Computed values

Compound  Symmetry  Case  Theory  Remark  Result
CdInPSe  R3m  -  DFT (PBEsol)  -  formation energy -0.37 eV atom⁻¹
Sr5InGe2  Fmmm  neutral In vacancy, 32-atom cell, from the pure elements  rev-vdW-DF2  doubtful: it includes the strain energy of another functional's geometry  formation enthalpy 1.26 eV
CdSnWO6  P42nm  -  HISS  doubtful  harmonic average of the effective mass of holes over crystal directions 1.951 m_0
MgCuP  P63mc  (11-20) facet, 9.9 Å film  HSE06 hybrid DFT  doubtful: the cells may differ in a second way, such as a distortion that only some of them made, so their differences needn't come from the stated change  VBM depth below vacuum 4.29 eV